Crystal  Symmetry  System  Theory  Remark  E_f [eV]
SnNiMg14  P-6m2  neutral Ni antisite on the Mg site (NiMg) (next to 10 Mg, 1 Ni and 1 Sn), 32-atom cell, from the pure elements  DFT-PBEsol  -  0.41
AlTa6Ge  Pm-3  neutral Al antisite on the Ge site (AlGe), 32-atom cell, from the pure elements  DFT (r2SCAN)  -  0.24
ordered Hf0.6Zr0.4N  Cm  neutral Zr vacancy (VZr) (site 1 of 2), 30-atom cell, from the pure elements  DFT (r2SCAN)  -  3.16
Sr6AuN  C2/m  neutral N vacancy, 32-atom cell, from the pure elements  PET-OMat-S (machine-learned potential)  -  1.54
MgCd4Se2Te3  Cm  neutral Se vacancy (site 2 of 2), 30-atom cell, from the pure elements  AM05  doubtful: it includes the strain energy of another functional's geometry  2.94
CuPtZr4  P4/mmm  neutral Cu vacancy (VCu), 24-atom cell, from the pure elements  r²SCAN+SOC  doubtful: it includes the strain energy of another functional's geometry  1.19
SnCdO2  Pm  neutral Cd vacancy (VCd) (site 3 of 3), 24-atom cell, from the pure elements  r²SCAN+rVV10  -  1.25
AlSeAt  C2/m  neutral At self-interstitial (At_i), 36-atom cell, from the pure elements  rVV10  -  1.48
TaRh7  Fm-3m  neutral O interstitial, 32-atom cell, Rh-rich  r²SCAN+D3(BJ)-ATM  -  0.30
BiPd6O8  Fm-3m  neutral O vacancy (VO), 30-atom cell, from the pure elements  DFT-PBEsol  -  2.89
Co8ZrSc3  R3m  neutral Co vacancy (VCo) (site 2 of 4), 36-atom cell, from the pure elements  r²SCAN+rVV10  -  1.94
Co2WTi3  P4/mmm  neutral Co vacancy (VCo), 24-atom cell, from the pure elements  MS1  doubtful: it includes the strain energy of another functional's geometry  1.90